Simulation summary

We ran r2SCAN meta-GGA on a (001)-oriented surface of tetragonal YScSb (No. 129) (Y termination above Sb) and found that its work function is 2.6 eV. We ran r2SCAN meta-GGA on a (10-11)-oriented surface of rhombohedral Ca2NBr (No. 166) (half a layer of Br termination above Ca, from the bulk band edges) and found that its electron affinity is 1.9 eV. We ran HSE06 hybrid DFT on a S_O-Mg_Ga pair in β-Ga2O3 (remark: Mg_Ga–S_O(+5) has rearranged away from the named sites; Mg_Ga–S_O(+5) may not be converged) and found that its transition level above valence band (+5/+3) is 1.34 eV and its transition level below conduction band (+5/+3) is 2.84 eV. When C on N's site next to S on N's site in BN (F-43m) is calculated with HSE06 hybrid DFT, the binding energy (positive if they attract) (Fermi level at the valence band's top) is 0.18 eV, the binding energy (positive if they attract) (Fermi level at mid-gap) is 0.92 eV, the binding energy (positive if they attract) (Fermi level at the conduction band's bottom) is 0.92 eV and the binding energy (positive if they attract) (between neutral defects) is 5.71 eV.